Task: estimate the r²SCAN result for SnGe5Si2 (P3m1).
Answer: mean density of states in a window of roughly ±0.4 eV centred on E<sub>F</sub> 0.044 states/eV per atom

Q: What does GGA-PBEsol give for Sn substituting for Al in MoAlSi (P3212) (1 in 9)?
A: The mean density of states in a window of roughly ±0.4 eV centred on E<sub>F</sub> is 0.458 states/eV per atom.

Task: estimate the vdW-DF-cx result for a neutral Ge vacancy in Si3GeSn2 (P3m1) (24-atom cell) (remark: doubtful).
Answer: mean density of states in a window of roughly ±0.4 eV centred on E<sub>F</sub> 0.258 states/eV per atom

Task: estimate the GGA-PBE result for a neutral native Ag interstitial (Ag<sub>i</sub>) in Ag<sub>5</sub>Au (P-3m1) (24-atom cell).
Answer: mean density of states in a window of roughly ±0.4 eV centred on E<sub>F</sub> 0.240 states/eV per atom

Task: estimate the GGA-PBE result for a neutral N vacancy (site 1 of 3) in Zr6CN3 (R3) (30-atom cell).
Answer: mean density of states in a window of roughly ±0.4 eV centred on E<sub>F</sub> 0.590 states/eV per atom

Task: estimate the LAK result for a Nb atom occupying a Mo lattice site (Nb<sub>Mo</sub>) (next to 8 Al and 4 Mo) in Al<sub>5</sub>Mo<sub>3</sub> (Pmmm) (16.7% Nb).
Answer: mean density of states in a window of roughly ±0.4 eV centred on E<sub>F</sub> 0.549 states/eV per atom

Task: estimate the GGA-PBE result for neutral interstitial N (N<sub>i</sub>) in Cu3Au-type Ag<sub>3</sub>Au (32-atom cell) (remark: doubtful).
Answer: mean density of states in a window of roughly ±0.4 eV centred on E<sub>F</sub> 0.319 states/eV per atom

Task: estimate the r²SCAN result for a Ge atom occupying a Si lattice site (Ge<sub>Si</sub>) (next to 2 Co and 2 Ni) in CoNi<sub>2</sub>Si<sub>6</sub> (Immm) (16.7% Ge).
Answer: mean density of states in a window of roughly ±0.4 eV centred on E<sub>F</sub> 0.171 states/eV per atom